Calculated properties

Formula; Symmetry; System; Method; Remark; Result
Sr2Bi3; #52; structure relaxed with r2SCAN, axes chosen so that a > b > c; HSE06 + Boltzmann transport with a constant mean free path; "the same calculation in r2SCAN missed its lab check; without dispersion, so weakly bound layers or chains may lie too far apart; so anisotropic that a polycrystal's value can lie far from the mean"; "ordinary weak-field Hall coefficient at 295 K (negative if electron-like) (field along a) 1.70 ×10⁻¹⁰ m³/C; ordinary weak-field Hall coefficient at 295 K (negative if electron-like) (field along b) -11.8 ×10⁻¹⁰ m³/C; ordinary weak-field Hall coefficient at 295 K (negative if electron-like) (field along c) -10.0 ×10⁻¹⁰ m³/C; ordinary weak-field Hall coefficient at 295 K (negative if electron-like) (averaged over directions) -6.72 ×10⁻¹⁰ m³/C"
amorphous InGaZnO4; -; "H atom (neighbours Zn at 1.63 Å (which has 3 O), Zn at 1.74 Å (3 O); nearest O at 2.91 and 2.92 Å; H at 2.21 Å) at an O vacancy holding two H (charge +1; as two H on metals; the missing O was bonded to 1 Ga and 3 Zn; nearest metals Zn at 1.8 Å, Zn at 1.9 Å, Zn at 2.6 Å, Ga at 3.1 Å and In at 3.4 Å)"; r²SCAN; "a learned potential made the glass; the structure isn't a minimum in HSE06; this form is never the stable one in HSE06"; net s spin on the atom (in its PAW sphere) 0.027 electrons
amorphous In-Ga-Zn oxide (In:Ga:Zn = 4:1:1); -; 12 Ga atoms, defect-free, quenched sample 3; r²SCAN; "not checked against measurements; a learned potential made the glass"; "standard deviation over atoms of the initial-state Ga 1s shift 0.13 eV; lowest initial-state Ga 1s binding-energy shift (relative to their mean) -0.19 eV; highest initial-state Ga 1s binding-energy shift (relative to their mean) 0.25 eV"
gas-phase silylation Ir(acac)(CO)2 + SiH4 → Ir(SiH3)(CO)2 + Hacac; -; Hacac: acetylacetone (enol), acac: acetylacetonate; PBE0-D3(BJ)//ωB97X-D3(BJ); not checked against measurements; reaction enthalpy at 298 K 120.1 kJ/mol
Si0.5Ge0.5(100)-(2×1), with one Cl on each dimer atom; -; etch step (*Ge)2(*SiCl)GeCl + HCl(g) → (*Ge)(*SiCl)GeCl2 + *GeH (HCl breaking the Ge-Ge back bond), at the Ge that starts bonded to Cl at 2.16, Ge at 2.44, Ge at 2.45 and Si at 2.47 Å, whose 2.45 Å bond breaks, 1.22 nm² cell; r2SCAN+rVV10; "this method missed its lab check on barriers; a lower path may exist; one random arrangement of the alloy"; "activation barrier (from the adsorbed state) 1.73 eV; transition-state energy (relative to the separated reactants) 1.56 eV; reverse barrier 1.24 eV; overall barrier (largest rise from any state to a later one) 1.73 eV"
amorphous In-Zn oxide (In:Zn = 1:1); -; "O atom (of a hydroxyl; neighbours In at 2.15 Å (which has 6 O), In at 2.16 Å (5 O), In at 2.64 Å (6 O); H at 0.970 Å; 0.97 Å from the defect) at interstitial H (charge +1; as a hydroxyl; nearest metals In at 2.5 Å, In at 2.6 Å, In at 2.9 Å, In at 3.2 Å and Zn at 3.2 Å), 1 eV broadening, energy scale calibrated to ZnO's measured peak"; r2SCAN with a full core hole; "such values missed their lab check; a learned potential made the glass; includes a lasting rearrangement of the glass"; "onset of the O K-edge absorption (where the cross-section reaches 0.25 Mb) 533.47 eV; centroid of the O K-edge absorption (over 528 to 548 eV) 539.07 eV; peak energy of the O K-edge absorption (1st of 2 peaks) 535.6 eV; peak energy of the O K-edge absorption (2nd of 2 peaks) 541.6 eV"
gas-phase ion-pair formation e⁻ + tBuNH2 → (CH3)2CNH2⁺ + CH3⁻ + e⁻; -; parent molecule: tert-butylamine; B2GP-PLYP-D3(BJ)//ωB97X-D3(BJ); not checked against measurements; thermochemical threshold energy at 0 K 8.61 eV
gaseous iPr-fmd; -; name: the neutral radical of the N,N'-diisopropylformamidinato ligand; B2GP-PLYP-D3(BJ)//ωB97X-D3(BJ); -; adiabatic electron affinity 2.07 eV
amorphous Al2O3 with 7.2 OH per nm²; -; "surface Al atom (bonded to 5 O, and to O of the adsorbate; 2.1 Å below the adsorbate-free surface's top heavy atom) beside intact adsorbed CoCp(CO)2, coverage 0.90 per nm²"; PBEsol ΔSCF on r2SCAN+rVV10 geometries; "its lab check passed, but had no case like this; one small patch, and a learned potential made the glass; the surface is metastable, as it has a lower form; its calibration, in a metal, may not carry over"; core-level Al 2p3/2 binding energy (from the vacuum level of the adsorbate-free surface, calibrated to one measured line) 79.71 eV
wurtzite Al0.75Sc0.25N with Ga on 8.33% of the cation sites; -; (0001) film at -3% biaxial strain, one quasi-random Al32Sc12Ga4N48 cell; DFT-LDA; the same calculation in r2SCAN+rVV10 missed its lab check; "optical permittivity perpendicular to c 5.22; optical permittivity along c 5.45"
gaseous WCl4(OiPr)2; -; -; PBE0-D3(BJ); -; "shortest W-Cl distance (centre to ligand) 2.296 Å; longest W-Cl distance (centre to ligand) 2.360 Å; W-O distance (centre to ligand) 1.819 Å; intrinsic atomic orbital charge on the central W 1.59 e; Bader charge on the central W 2.83 e"
bare Ir(111) surface; -; reaction BH3 → BH2* + H* (dissociative adsorption), periodic surface cell, 1.02 nm²; rev-vdW-DF2//r2SCAN+rVV10; not checked against measurements; adsorption energy before reaction (negative if bound) -2.54 eV
the gas-phase reaction SiH3(StBu) → SiH2 + tBuSH; -; -; PBE0-D3(BJ); "not checked against measurements; the saddle lies below the separated products"; "activation enthalpy at 298 K (one step) 239.8 kJ/mol; activation entropy at 298 K and 1 bar (one step) 3 J/(mol K)"
gaseous OsBr⁻; -; anion of: osmium monobromide; ωB97M-V//ωB97X-D3(BJ); -; ground-state spin multiplicity 5
the second transition state in the aqueous cleavage of the Si-Si bond of Si(OSiH3)3-SiH3 (a cluster model of silicon under its native oxide) by HF; -; "3 further explicit waters, etchant at 1 mol/L, associative path; at this point: Si-Si breaks"; ωB97M-V/SMD//B3LYP-D4; -; "Si-Si Wiberg bond order (bond to the leaving group) 0.26; intrinsic atomic orbital charge on the central Si 1.88 e; intrinsic atomic orbital charge on the leaving Si -0.17 e"
NiSi2; #225; exchange of a host Si atom with a neighboring Si vacancy, migration path of 2.69 Å, initial-to-final site vector (0, 0, 0.5) in crystal coordinates; RPBE; "not checked against measurements; the real crystal may never be dilute in its defects"; energy barrier 1.19 eV
amorphous In-Ga-Zn oxide (In:Ga:Zn = 1:4:1); -; "O atom (bonded to 2 In and 1 Zn; to 2 In and 1 Ga without the defect; 1.68 Å from the defect) at interstitial H (charge -1; as a hydroxyl; nearest metals Ga at 2.6 Å, In at 2.7 Å, In at 2.8 Å, In at 2.9 Å and Zn at 2.9 Å)"; r²SCAN; "not checked against measurements; a learned potential made the glass; metals trap two of the electrons, and in HSE06 such forms are almost never as stable as charge +1; includes a lasting rearrangement of the glass; without the cell's charged background, about 0.2 eV higher per unit of positive charge; with the core hole its sign may differ"; "initial-state O 1s binding-energy shift (relative to its element's mean in the defect-free film) -0.70 eV; initial-state O 1s binding-energy shift (relative to the same atom without the defect) -0.04 eV"
ZrPdGe; #62; relaxed using the r2SCAN functional, b the shortest axis and c the longest; HSE06 + Boltzmann transport with a constant mean free path; "the same calculation in r2SCAN missed its lab check; its Fermi surface is small, so slight doping could change this greatly"; "ordinary weak-field Hall coefficient at 295 K (negative if electron-like) (field along a) -234 ×10⁻¹⁰ m³/C; ordinary weak-field Hall coefficient at 295 K (negative if electron-like) (field along b) 111 ×10⁻¹⁰ m³/C; ordinary weak-field Hall coefficient at 295 K (negative if electron-like) (field along c) 93.6 ×10⁻¹⁰ m³/C; ordinary weak-field Hall coefficient at 295 K (negative if electron-like) (averaged over directions) -9.84 ×10⁻¹⁰ m³/C"
adsorbed CCCCC on Al-terminated Al3Ti(110); -; -; RPBE//rev-vdW-DF2; the same calculation in rev-vdW-DF2 missed its lab check; formation energy (against CH4(g) and H2(g)) 10.02 eV
Al(N(CH3)2)3 + IrF6 → Al(N(CH3)2)3F + IrF5 (all species adsorbed, IrAl(110), Al/Ir termination); -; -; harmonic transition-state theory on r2SCAN+rVV10//rev-vdW-DF2; "the same calculation in rev-vdW-DF2 missed its lab check on barriers; only an estimate, as no saddle converged"; log10 of the backward rate constant in s⁻¹ (300 °C, per site at unit coverages) -7.5
diffusion of the Cu vacancy along the (101)[010] symmetric tilt grain boundary in θ-CuAl2; -; -; RPBE; "not checked against measurements; a lower structure of the clean boundary exists"; segregation energy from the same defect in bulk CuAl2 (negative if bound) -0.09 eV
reaction Mo(acac)* → Mo(CH3C(O)CHC(CH2)O)* + H* on Mo(111); -; acac: acetylacetonate; RPBE//rev-vdW-DF2; -; activation barrier from the adsorbed reactant 0.57 eV
a free-standing (001) film of 6 cation layers cut from polar orthorhombic (Pca21) ZrO2; -; polar axis c, with 1 HCl taken up on each face per 27 Å² cell, faces named by its polarization as cut; HSE06 on r2SCAN+rVV10 geometries; "not checked against measurements; the film left that phase as it relaxed, and what it became depends on the search; sensitive to the arrangement of H; the k-mesh can miss a band edge"; "ionisation energy (polarization's positive face) 7.88 eV; ionisation energy (polarization's negative face) 8.16 eV; electron affinity (polarization's positive face) 2.89 eV; electron affinity (polarization's negative face) 3.17 eV; computed band gap (counting any surface states) 4.99 eV"
gaseous CH2FCF2; -; name: 1,1,2-trifluoroethyl radical; ωB97M-V//ωB97X-D3(BJ); -; "F 2p share of the extra electron's orbital in the fragmented anion 83 %; C 2p share of the extra electron's orbital in the fragmented anion 12 %; root-mean-square radius of the extra electron's orbital in the fragmented anion 1.3 Å"
amorphous Si3N4 with 4.3 NH2 and 4.3 NH per nm²; -; GeCl4 adsorbed, 1.16 nm² cell; r2SCAN+rVV10; "includes a surface proton's move; one patch of a glass that a learned potential made; the slab has a lower form"; "shortest distance from the molecule's Ge to the surface's N 1.80 Å; shortest distance from the molecule's Cl to the surface's H 2.24 Å; elongation of the molecule's most stretched Ge-Cl bond on adsorption 14 %; net Bader charge of the adsorbed molecule -0.37 e"
gaseous Mo(CO)6; -; 10 Pa in 100 Pa of N2; unimolecular rate theory on PBE0-D3(BJ); the same calculation in ωB97M-V missed its lab check on main-group rates; "log10 of an upper bound on the total one-step unimolecular decomposition rate in s⁻¹ (100 °C) -5.1; log10 of an upper bound on the total one-step unimolecular decomposition rate in s⁻¹ (200 °C) 0.0; log10 of an upper bound on the total one-step unimolecular decomposition rate in s⁻¹ (300 °C) 3.2; log10 of an upper bound on the total one-step unimolecular decomposition rate in s⁻¹ (400 °C) 5.1; temperature at which an upper bound on the total one-step unimolecular decomposition rate reaches 0.01 s⁻¹ 155 °C"
bare Cu(111); -; "surface Cu atom (bonded to 9 Cu, and to Sb of the adsorbate; level with the adsorbate-free surface's top heavy atom; one of 3 alike) beside reacted SbCl3 (split into Sb (on Cu) and 3 × Cl (on Cu)), coverage 1.14 per nm²"; PBEsol ΔSCF on r2SCAN+rVV10 geometries; "its lab check passed, but had no case like this; other products may be lower"; "core-level Cu 2p3/2 binding energy (from the Fermi level, calibrated to one measured line) 932.90 eV; core-level Cu 2p3/2 binding-energy shift (relative to the substrate's own line) 0.09 eV"
gas-phase ion-pair formation e⁻ + NiCl2(OMe2) → NiCl(OMe2)⁺ + Cl⁻ + e⁻; -; -; r2SCAN-D4//ωB97X-D3(BJ); not checked against measurements; thermochemical threshold energy at 0 K 7.43 eV
4H-SiC; -; fluorine interstitial neighboring a fluorine interstitial (F(i)–F(i)), 4H, q = 0, C1 defect symmetry; HSE06 at r2SCAN's lattice; -; "bond length F-C (at the defect) 1.532 Å; mean distance from F to 2 Si neighbours (for the defect's F nearest to Si) 1.846 Å"
diamond cubic Si; Fd-3m; Fe on Si's site, charge 0, spin 2, about Cs symmetry, nucleus: Si with 4 Si at 2.34 to 2.36 Å, 3.92 Å from the atom with the most spin, mean of 3 alike; HSE; the isotropic part lacks core polarization; "principal ²⁹Si hyperfine value (smallest in size) -3.53 MHz; principal ²⁹Si hyperfine value (middle in size) -3.77 MHz; principal ²⁹Si hyperfine value (largest in size) -6.52 MHz"
the gas-phase ligand exchange Co(acac)2 + AlH3 → CoH(acac) + AlH2(acac); -; acac: acetylacetonate; transition-state theory with Eckart tunneling on r2SCAN-D4//ωB97X-D3(BJ); "not checked against measurements; in ωB97M-V at 300 °C it's limited by collisions, so only an upper bound; one step's saddle wasn't found in DFT; overstated, as the saddle lies below the reactants"; "log10 of the rate constant in cm³ molecule⁻¹ s⁻¹ (100 °C, high-pressure limit) -9.4; log10 of the rate constant in cm³ molecule⁻¹ s⁻¹ (200 °C, high-pressure limit) -9.3; log10 of the rate constant in cm³ molecule⁻¹ s⁻¹ (300 °C, high-pressure limit) -9.3; log10 of the rate constant in cm³ molecule⁻¹ s⁻¹ (400 °C, high-pressure limit) -9.2"
N atom with a dangling bond and two back bonds to Si near the boundary between nitridated SiO2 and the (001) Si substrate; -; 1.9 Å into the amorphous SiO2 from interface 2, total charge -1, reaction: N-H + H in a bond of the channel → bare N + H2; r²SCAN; "one path at one site in one model; the bonds that change differ from those named; not checked against measurements"; "forward barrier 1.16 eV; reverse barrier 0.12 eV; reaction energy (final less initial state) 1.05 eV"